| crystal | symmetry | case | functional | remark | result |
|---|---|---|---|---|---|
| TaIrSi | Pnma | substitutional silver impurity at the tantalum site, with 12.5% silver | DFT-HSE06 | - | D(E) averaged from about 0.4 eV below to about 0.4 eV above E_F 0.272 states/eV per atom |
| RbMgSbBr6 | P312 | - | PBEsol+D3 | - | theoretical band gap 3.0 eV |
| MnRhAs | P63mc | (11-20) surface, 8.1 Å film | DFT-r2SCAN | doubtful: it includes the strain energy of another functional's geometry | surface energy σ 1.2 J/m² |
| Hf9BiSi5 | C2/m | large pair separation | HISS | doubtful: it includes the strain energy of another functional's geometry | pair interaction energy (negative = attractive) -0.052 eV |
| Ti3TaC2N2(11-20) | R-3m | 4.6 Å slab | DFT-r2SCAN | - | mean nearest-neighbor separation 2.087 angstrom; film thickness measured between the outermost atomic centers 3.179 angstrom; smallest interatomic separation 2.034 angstrom |
| SrCa3Cu4 | P3m1 | substitutional tantalum impurity at the calcium site (site 3 of 3), site fraction 1/12 | DFT-PBEsol | doubtful | substitution energy 2.8 eV |
| Rh7Pt5 | C2/m | substitutional gold impurity at the rhodium site (next to 5 Pt and 7 Rh), site fraction 1/21 | DFT-PBEsol | - | substitution energy 0.7 eV |
| SnGe12Si3 | Pm | In substituting for Ge (site 12 of 12), 1 in 24 | DFT-PBEsol | - | substitution energy 0.8 eV |
| NaCl-type AlP | - | - | LAK | doubtful | D(E) averaged from about 0.4 eV below to about 0.4 eV above E_F 0.231 states/eV per atom |
| Rh4PtGa5(110) | P4/mmm | 8.3 Å slab | HSEsol | - | work function 4.8 eV |
| In4Se3S | Pmm2 | substitutional silicon impurity at the indium site (site 4 of 4), site fraction 1/16 | HSE06+D3(BJ) | - | theoretical energy of the lowest unoccupied state relative to the highest occupied state 0.000 eV |
| RuCu4Ni4 | I4/mmm | - | MACE-MPA-0 (machine-learned potential) | - | G_H 69.92 GPa; Young's modulus (Voigt–Reuss–Hill average) 184.2 GPa; elastic stiffness constant C11 274.2 GPa; elastic stiffness constant C12 88.22 GPa; elastic stiffness constant C13 143.4 GPa; elastic stiffness constant C33 213.7 GPa |
| NbMo2S5Se | Cm | sheet, 2 layers | rev-vdW-DF2 | - | theoretical band gap 0.0 eV |
| Ni2AuAgSn4 | C2/m | - | DFT-PBEsol | - | lowest zone-center optical phonon frequency (negative if imaginary) 57.84 1/cm |
| InGaSeTe | R3m | neutral vacancy on the gallium sublattice (next to 1 In and 3 Se), calculated in a cell of 32 atoms | r2SCAN+D3(BJ) | - | mean radial shift ⟨Δr⟩ of the defect's first neighbours (negative if inward) -0.464 angstrom; maximum atomic displacement in the host lattice 1.115 angstrom |
| NaSr3TaO6 | R-3c | neutral tantalum-on-sodium antisite, 44-atom supercell, elemental reference states | vdW-DF2 | doubtful: it includes the strain energy of another functional's geometry | ΔE_f 4.0 eV |